First-principles data

compound, space group, theory, density of states within about 0.4 eV of the Fermi level [states/eV per atom]
Pt3PdSi4, Pm, DFT (PBEsol), 0.257